Calculated properties

When the reaction Hf(CF3COO)3* + F* → Hf vacancy + HfF(CF3COO)3(g) at a top Hf atom (originally bonded to 6 F; already out on the surface, 6.3 Å from its lattice site) on surface-fluorinated monoclinic HfO2(-111) (F coverage: 18.3 atoms/nm²) (after surface restructuring, in a cell of 1.31 nm²) is calculated with rev-vdW-DF2//r2SCAN+rVV10 (remark: not checked against measurements; includes a rearrangement of the surface; the surface has many rebuilt forms, and lower ones may exist; the surface is metastable, as it has a lower form), the desorption energy of the etch product is 3.21 eV.